Calculated properties

According to r²SCAN+rVV10, a free-standing (111) slab of polar orthorhombic (Pca21) HfO2 with 10 cation layers (polar axis along c, clean surfaces) (remark: not checked against measurements; includes the effect of the field from its faces' net charge) has a surface excess energy per unit area relative to the parent crystal, averaged over both sides of 1.959 J/m^2 and an E − E(bulk monoclinic P21/c) of 319.4 meV per cation.

According to HSE06 on r²SCAN geometries, an O atom (neighbours Ga at 1.81 Å (which has 4 O), Zn at 1.88 Å (4 O), Ga at 1.88 Å (3 O); 2.51 Å from the defect) at an O vacancy with one H 3.0 Å away (charge 0; as H on metal; the missing O was bonded to 2 Ga and 2 Zn; the metals nearest to the vacant site are Ga at 1.9 Å, Zn at 2.1 Å, Ga at 2.1 Å, Zn at 3.2 Å and Ga at 3.2 Å) in amorphous Ga-Zn-O with Ga:Zn = 2:1 (remark: not checked against measurements; a learned potential made the glass; this form is never the stable one in HSE06) has an isotropic component of the ¹⁷O hyperfine tensor of -21.4 MHz, a smallest-magnitude principal value of the ¹⁷O hyperfine tensor of -14.2 MHz, an intermediate-magnitude principal component of the oxygen-17 hyperfine interaction of -14.6 MHz and an oxygen-17 principal hyperfine parameter A of largest magnitude of -35.4 MHz.

According to harmonic transition-state theory on r²SCAN+rVV10//rev-vdW-DF2, the reaction H2* → 2 H* on Al-terminated γ-TiAl(110) precovered with 13.9 N per nm² (1.37 nm² cell) (remark: the same calculation in rev-vdW-DF2 missed its lab check on clean surfaces' barriers; the surface itself rearranges; the layer rearranges into a lower form than its reference; an adsorbed state may be short-lived; the layer has a lower arrangement that the search missed; counts from the reactant's rearranged layer; the top may be too high, as its layer is in a higher form than the reactant's; may include a further rebuilding of the surface; a lower path may have been missed; the slab's lower magnetic state isn't used) has a decadic logarithm of the forward rate coefficient in s⁻¹ at 200 °C of 6.9, a decadic logarithm of the forward rate coefficient in s⁻¹ at 300 °C of 7.9 and a decadic logarithm of the forward rate coefficient in s⁻¹ at 400 °C of 8.5.

According to HISS, missing O atom near the interface of amorphous ZrO2 with amorphous SiO2 (distance to interface 2 = 4.7 Å, in a-ZrO2, Zr coordination number 2) (remark: one site in one model; includes a wider rearrangement of the stack; not converged with the cell's size; an unsure charge correction; a lower structure may be missing; the same calculation in HSE06 missed its lab check) has a disproportionation energy U_eff for 2 D^q → D^(q+1) + D^(q−1), q = +1 of -0.19 eV.

According to PBEsol ΔSCF on r²SCAN+rVV10 geometries, an O atom (in OH; bonded to H, and to 3 La of the surface; donating an H bond to O) of reacted H2O2 (split into 2 × OH (on La)) on adsorbate-free hexagonal La2O3(0001) (adsorbed at a surface density of 0.83 × 10¹⁴ per cm²) (remark: its lab check passed, but had no case like this; other products may be lower; a little less sure, as it converged slowly) has an EB(O 1s) (adsorbate-free surface E_vac = 0, calibrated to one experimental line) of 535.22 eV.

According to transition-state theory on rev-vdW-DF2//r²SCAN+rVV10, the reaction AsH2* + H* → AsH* + H2(g) (elimination from an adsorbed fragment; the group's H leaves with the other site's H) at two bonded surface atoms (Ga-AsH2 and Sb-H) on otherwise clean GaSb(110) (1.58 nm² cell) (remark: not checked against measurements) has a log10 of k in 1/s for the activated step at a temperature of 400 °C of 3.7, a log10 of k in 1/s for the activated step at a temperature of 550 °C of 5.2 and a log10 of k in 1/s for the activated step at a temperature of 700 °C of 6.2.

According to HSE06 ΔSCF on r²SCAN+rVV10 geometries, a surface Zn atom (bonded to 3 O, and to S of the adsorbate; 1.2 Å below the adsorbate-free surface's top heavy atom) beside the adsorbed product of the step OH* + H2S → SH* + H2O on hydroxylated wurtzite ZnO(0001), with 5.6 bridging OH per nm² (coverage 0.92 per nm²) (remark: its lab check passed, but had no case like this; the slab has an unscreened polarization field; the slab's own field lowers the top's lines by roughly 0.2 eV against the substrate's; the product may have lower forms) has a Zn 2p3/2 chemical shift referenced to the substrate's own Zn 2p3/2 line of -0.13 eV.

According to harmonic transition-state theory on optB88-vdW//rev-vdW-DF2, the reaction Ir(EtCp)(cod)* → Ir(EtCp)* + cod* on Ir(211) precovered with 7.7 NH per nm² (1.82 nm² cell, cod: 1,5-cyclooctadiene) (remark: the same calculation in rev-vdW-DF2 missed its lab check on clean surfaces' barriers; the path may rise further; only an estimate, as no saddle converged; may be too fast, as any rise to the separated fragments isn't counted) has a common logarithm of the reaction probability per surface collision from the gas phase at 300 °C, layer blocking not included of -13.1.

According to PBEsol on HSE06 geometries, a lithium–aluminum defect pair (Li_{i}–Al_{Si}) in quartz (silicon(IV) oxide) (P3221) (charge +1, spin 1/2, about C1 symmetry, nucleus: Al with 4 O at 1.67 to 1.82 Å and 1 Li at 2.58 Å, part of the defect, 1.82 Å from the atom with the most spin) (remark: HSE06, which gave the structure, may spread the hole too far; the isotropic part lacks core polarization) has an isotropic ²⁷Al HFCC of -16.6 MHz and an axial part b of the aluminum-27 hyperfine interaction (A∥ = A_iso + 2b) of 0.69 MHz.

According to r²SCAN+rVV10, the ligand transfer O* + CF4 → O-CF3* + F*, which hands F to a top Mg atom (originally bonded to 5 O) on clean MgO(100) (1.41 nm^2 surface supercell) has a F-Mg separation at the saddle point (bond formed in the reaction) of 2.07 angstrom, a C-O separation at the saddle point (bond formed in the reaction) of 1.91 angstrom, a carbon-fluorine distance in the transition-state geometry, for the bond that breaks of 1.51 angstrom and a lower bound on ν‡, the imaginary frequency at the saddle point of 333 cm-1.

At the HSE level, a scandium–gallium defect pair (Sc_{Zr}–Ga_{Zr}) in monoclinic zirconium(IV) oxide (P21/c) (charge -1, spin 1/2, about C1 symmetry, nucleus: Sc with 7 O at 2.06 to 2.29 Å, part of the defect, 2.29 Å from the atom with the most spin) (remark: this charge is never the stable one) shows a Voronoi spin population of the atom of -0.008 electrons, a local s-channel spin population (PAW-sphere projection) of -0.001 electrons, a PAW-sphere p spin population of the atom of -0.002 electrons and a Nd↑ − Nd↓ in the atom's PAW sphere of -0.007 electrons.

According to r²SCAN, Zr on Ga's site in zinc-blende GaAs (F-43m) (net spin 0 μB at charge +1 and 1 μB at charge 0) (remark: such energies were too low in their lab check) has an E_opt (vertical), electron photoionization to the conduction band from charge 0 of 0.16 eV, a vertical emission energy for radiative hole capture at charge state 0 of 0.80 eV and an E_abs for hole photoemission to the valence band from q = +1 (vertical) of 0.95 eV.

At the r²SCAN level, a helium interstitial (He_{i}) in sinoite (disilicon dinitride oxide) (minimum-energy geometry along the jump path) (remark: not checked against measurements) shows a V_rel (q = 0) of 3.8 Å³.

According to r²SCAN, an O atom (bonded to 2 In and 2 Zn; 3.66 Å from the defect) at an O vacancy (charge +2; the missing O was bonded to 2 In and 2 Zn; nearest metals Zn at 1.9 Å, In at 1.9 Å, Zn at 2.0 Å, In at 2.5 Å and Zn at 3.0 Å) in amorphous In-Zn-O with In:Zn = 1:2 (remark: such values missed their lab check; a learned potential made the glass) has a nuclear quadrupole coupling constant C_Q of ¹⁷O of 1.37 MHz and a quadrupolar asymmetry parameter ηQ of 0.43.

According to r²SCAN with half a core hole, an O atom (neighbours Ga at 1.84 Å (which has 4 O), Ga at 1.85 Å (4 O), In at 2.19 Å (6 O)) in amorphous In-Ga-O with In:Ga = 1:5 (quenched sample no. 8, free of defects, convolved with a 1 eV broadening function, energies calibrated on the observed peak of ZnO) (remark: such values missed their lab check; a learned potential made the glass) has a rising-edge energy at 0.25 Mb in the O K-edge absorption spectrum of 532.78 eV, an intensity-weighted mean energy of the O K-edge absorption (528–548 eV) of 539.09 eV, an O K-edge NEXAFS peak position (1st of 2) of 534.6 eV and an O K-edge absorption peak energy (2nd of 2 peaks) of 538.2 eV.

At the G0W0 from r²SCAN + r²SCAN relaxation energies level, a chlorine interstitial (Cl_{i}) in YAG (yttrium aluminium garnet) (remark: a lower state may be missing; the host's gap may be too narrow; the carriers probably lie mostly on the host's atoms; the guest may have taken a host atom's site; not converged with the cell's size; not checked against measurements) shows an acceptor level (0/1-) above Ev of 3.59 eV.